{"compound": "CrCdInF6", "space_group": "P312, No. 149", "method": "MS-PBEl", "mean atomic volume [Å³ per atom]": 18}
{"compound": "AcAg2BS4", "space_group": "I222, No. 23", "method": "r²SCAN", "mean atomic volume [Å³ per atom]": 20}
{"compound": "ordered CdSe0.5Te0.5", "space_group": "P-4m2, No. 115", "system": "-2.25% uniaxial deformation along [001]", "method": "LDA", "mean atomic volume [Å³ per atom]": 30}
{"compound": "MgCd2Se3", "space_group": "Cmc2_1, No. 36", "system": "+2% (001) biaxial strain", "method": "HISS", "mean atomic volume [Å³ per atom]": 28}
{"compound": "ordered In0.25Ga0.5Al0.25As", "space_group": "P-42m, No. 111", "method": "PET-MAD-S 1.6 (machine-learned potential)", "mean atomic volume [Å³ per atom]": 24}
{"compound": "Fr3CsCuBr3", "space_group": "Amm2", "method": "vdW-DF2", "mean atomic volume [Å³ per atom]": 54}
{"compound": "AgHg2GaTe4", "space_group": "I-42m, No. 121", "method": "r2SCAN0", "mean atomic volume [Å³ per atom]": 32}
{"compound": "ordered Sn0.25Si0.75", "space_group": "Cmcm, No. 63", "system": "-0.75% (100) biaxial strain", "method": "SevenNet-l3i5 (machine-learned potential)", "mean atomic volume [Å³ per atom]": 24}